Calculated properties

Formula & Symmetry & System & Method & Remark & Result \\
\hline
NiO2 & Fm-3m & - & GAM & - & DOS near E$_F$ (about ±0.2 eV) 0.886 states/eV per atom; mean carrier speed at the Fermi energy 2.279 10⁵ m/s \\
dizirconium silicide (Zr$_2$Si) & P$\bar{6}$2m & - & rMS-RPBEl & - & DOS near E$_F$ (about ±0.2 eV) 0.718 states/eV per atom \\
Zn$_2$Pd$_6$B & Fm$\bar{3}$m & at the lattice parameters of Mg$_2$Pd$_6$B & rVV10 & - & DOS near E$_F$ (about ±0.2 eV) 0.504 states/eV per atom \\
MgSnSe$_2$ & P4/mmm & at the lattice parameters of MgPbSe$_2$ & HSE06 hybrid DFT & - & DOS near E$_F$ (about ±0.2 eV) 0.033 states/eV per atom \\
YLuSb & P4/nmm & at the lattice parameters of YScSb & r²SCAN+rVV10 & - & DOS near E$_F$ (about ±0.2 eV) 0.661 states/eV per atom \\
Sc$_4$Pd$_2$AgIn & R$\bar{3}$m & -1% (11$\bar{2}$0) biaxial strain & DFT (PBEsol) & - & DOS near E$_F$ (about ±0.2 eV) 0.724 states/eV per atom; strain energy per atom 1.927 meV/atom; mean biaxial stress (tension positive) -1.589 GPa \\
Ta$_3$SiC & Cmcm & - & HSE06 hybrid DFT & - & DOS near E$_F$ (about ±0.2 eV) 0.320 states/eV per atom \\
Ni2CoAl3 & P3m1 & - & WC & - & DOS near E$_F$ (about ±0.2 eV) 0.723 states/eV per atom; electron spin polarization in an energy window around E$_F$ -39.14 %; largest atomic spin magnetic moment 1.309 Bohr magnetons \\
Ag5Pt2 & I4/mmm & on the lattice of Ag5Cu2 & r2SCAN meta-GGA & - & DOS near E$_F$ (about ±0.2 eV) 0.528 states/eV per atom \\
V$_4$Pd & Fmmm & P = 12 GPa & r²SCAN-L & - & DOS near E$_F$ (about ±0.2 eV) 1.194 states/eV per atom \\
LaCuGa & P6$_3$/mmc & - & MVS & - & DOS near E$_F$ (about ±0.2 eV) 0.983 states/eV per atom \\
ZrTa$_2$WC$_4$ & C2/m & - & vdW-DF-cx & - & DOS near E$_F$ (about ±0.2 eV) 0.377 states/eV per atom \\
Hf$_3$Mo$_2$C$_2$N$_3$ & R3m & P = 5 GPa & DFT (PBEsol) & doubtful: this method may have relaxed the cell to another structure than the given one & DOS near E$_F$ (about ±0.2 eV) 0.454 states/eV per atom \\
niobium subcarbide (Nb$_2$C) & P$\bar{3}$m1 & +2% (11$\bar{2}$0) biaxial strain & DFT-LDA & - & DOS near E$_F$ (about ±0.2 eV) 0.472 states/eV per atom; mean carrier speed at the Fermi energy 2.744 10⁵ m/s \\
Mg$_2$PdO$_3$ & Immm & +4.5% shear deformation between [100] and [010] & DFT (PBEsol) & - & DOS near E$_F$ (about ±0.2 eV) 0.617 states/eV per atom; strain energy per atom 4.948 meV/atom; shearing stress 3.510 GPa \\
Ta3Nb & Cmcm & - & r2SCAN meta-GGA & - & DOS near E$_F$ (about ±0.2 eV) 1.252 states/eV per atom \\